Computed values

Crystal & Symmetry & Theory & Wavelength at the reflectance minimum [nm] & Reflectivity at the dip wavelength [%] \\
\hline
PbCs$_2$As$_2$S$_6$ & P$\bar{3}$m1 & r2SCAN+rVV10 & 470 & 16 \\
CuCrSrAs$_2$ & I$\bar{4}$m2 & r2SCAN meta-GGA & 410 & 31 \\